DFT results

- amorphous InGaZnO₄ with a low mass density of 4.75 g cm⁻³, O atom (neighbours Ga at 1.84 Å (which has 4 O), Ga at 1.89 Å (4 O), Ga at 1.92 Å (4 O)), quenched, defect-free, sample ID 7, 1 eV broadening applied, energy calibrant: measured ZnO peak: r²SCAN with a full core hole (remark: not checked against measurements; a learned potential made the glass) cross-section at the top of the only O K-edge NEXAFS peak 1.29 Mb